Q: What does r²SCAN+rVV10 give for polar orthorhombic (Pca21) Hf0.5Zr0.5O2 with Ca on 3.12% of the cation sites and compensating vacancies on 1.56% of the O sites (film orientation (001), biaxial strain -2%, one Zr16Hf15CaO63 SQS, switching path: uniform, via tetragonal)?
A: The volume per cation site (at the transition state) is 32.74 Å³ and the calculated band gap (at the transition state) is 4.36 eV.

Task: estimate the vdW-DF2 result for HexSH adsorbed on bare θ-TaN(0001), ending in Ta (molecular adsorption, coverage 1.12 nm⁻²) (remark: the same calculation in r2SCAN+rVV10 missed its lab check; the surface is metastable, as it has a lower form; at best metastable, as a reacted form is lower in r2SCAN+rVV10).
Answer: adsorption energy (negative if bound) -1.69 eV

Task: estimate the PBEsol result for the band of the bend of OH bonded to two Hf (mixed with the skeletal bend at OH bonded to two Hf; symmetric Hf-O stretch of OH bonded to two Hf; the 5th highest in wavenumber of 5 such; 2 modes per cell) at the reacting site before the step O-H* + O-HfCl3* → (O)2HfCl2* + HCl (earlier: HfCl4 binds at O-H and loses Cl as HCl) on hydroxylated monoclinic HfO2(-111), with 2.3 terminal OH and 2.3 bridging OH per nm² (1.3 nm² cell) (remark: not checked against measurements; less sure, as it couples to atoms that were held).
Answer: infrared intensity (per cell, field normal to the surface) 31 km/mol

Q: What does r²SCAN+rVV10//rev-vdW-DF2 give for the reaction N2H4* → 2 NH2* on Ru(0001) precovered with 1.3 (EtCp) per nm² (1.59 nm² cell) (remark: the same calculation in rev-vdW-DF2 missed its lab check on clean surfaces' barriers)?
A: The activation barrier from the adsorbed reactant is 0.42 eV and the reverse activation barrier from the separately adsorbed products is 2.14 eV.

Task: estimate the RPBE result for the jump of one solute Ge atom into a neighboring Cu vacancy in Cu (Fm-3m) (2.53 Å jump with fractional vector 0, 0.5, 0.5) (remark: not checked against measurements).
Answer: energy barrier 0.46 eV

Q: What does LDA on r²SCAN+rVV10 geometries give for a theta-Al2O3 (100) slab model (space group C2/m, 6 cation layers, no substrate) (indexed on a 11.8 × 2.9 × 5.6 Å cell, 2×1 cell, with 1 × (O replaced by 2 F) on each face per 33 Å² cell) (remark: not checked against measurements)?
A: The surface energy (mean of both faces, relative to the crystal and free HF and H2O at 0 K) is 0.53 J/m2, the energy relative to the bulk α (corundum, R-3c) phase and free HF and H2O at 0 K is 218.1 meV per cation, the energy of the crystal that it was cut from relative to the bulk α (corundum, R-3c) phase is 127.8 meV per cation, the energy change from the bare film (per O replaced by 2 F, taking up HF and giving off H2O, negative if favorable) is -0.774 eV and the magnitude of the difference between its faces' vacuum levels is 0.00 eV.

Q: What does LAK with a full core hole on r²SCAN geometries give for an O atom (neighbours Ga at 1.91 Å (which has 5 O), Zn at 1.99 Å (4 O), In at 2.01 Å (5 O)) in glassy InGaZnO4 (non-defective cell, melt-quench realization 2, spectrum broadened by 1 eV, photon energies calibrated using the experimental ZnO peak) (remark: not checked against measurements; a learned potential made the glass)?
A: The peak cross-section of the O K-edge absorption (1st of 4 peaks) is 0.99 Mb, the peak cross-section of the O K-edge absorption (2nd of 4 peaks) is 1.02 Mb, the peak cross-section of the O K-edge absorption (3rd of 4 peaks) is 0.44 Mb and the peak cross-section of the O K-edge absorption (4th of 4 peaks) is 0.42 Mb.

Task: estimate the r2SCAN result for an O atom (bonded to 3 In; 2.53 Å from the defect) at interstitial H (charge -1; as H on metal; nearest metals In at 1.9 Å, In at 2.2 Å, In at 2.5 Å, In at 3.4 Å and In at 3.6 Å) in amorphous phase of In-Ga-Zn-O with 10:1:1 cation stoichiometry (remark: such values missed their lab check; a learned potential made the glass; usually not the lowest form at this charge; includes a lasting rearrangement of the glass).
Answer: quadrupole coupling C_Q of ¹⁷O 5.52 MHz and field-gradient asymmetry η 0.26

Task: estimate the r²SCAN+rVV10 result for the reaction MoOF4 → MoF4* + O* at a full inhibitor layer of aniline (bound by aniline → C6H6N* + ½ H2; 2.0 per nm²), less one molecule per cell, on clean W(110) (cell footprint 1.48 nm²).
Answer: Bader charge of the reacting Mo atom at the transition state 1.61 e and Bader charge of the reacting O atom at the transition state -1.14 e

Task: estimate the r2SCAN result for the Zn_Si defect in sinoite (Si2N2O) (energetically preferred configuration in each charge state) (remark: not checked against measurements).
Answer: relaxation volume (charge -2, Fermi level at the valence band top) 15.4 Å³, relaxation volume (charge -2, Fermi level at the conduction band bottom) -5.9 Å³, slope of the formation energy with tensile biaxial strain in the (001) plane (charge -2, Fermi level at the valence band top) -228 meV/% and slope of the formation energy with tensile strain under uniaxial stress along [100] (charge -2, Fermi level at the valence band top) -121 meV/%

Task: estimate the ωB97M-V//r²SCAN+rVV10 result for the reaction Sc* + 3 F* + 2 PMe3(g) → Sc vacancy + ScF3(PMe3)2(g) at a top Sc atom (originally bonded to 5 F) on ScF3(100) (5-fold-coordinated site) (simulation cell with a 1.62 nm² cross-section parallel to the surface) (remark: not checked against measurements; the vacancy's form may be peculiar to r2SCAN+rVV10).
Answer: overall reaction energy per atom removed 3.34 eV

Task: estimate the detailed balance with unit sticking on r²SCAN+rVV10//rev-vdW-DF2 result for SiCl3CH3 adsorbed on Si-terminated tetragonal MoSi2(112) (remark: the same calculation in rev-vdW-DF2 missed its lab check on binding energies).
Answer: log10 of the desorption rate constant in s⁻¹ (200 °C) 11.8, log10 of the desorption rate constant in s⁻¹ (300 °C) 12.5 and log10 of the desorption rate constant in s⁻¹ (400 °C) 12.9